Simulation summary

When AgVNO$_5$ in Cmmm is calculated with r2SCAN+U+rVV10, the magnetic moment per atom is 0.00 μ_B/atom.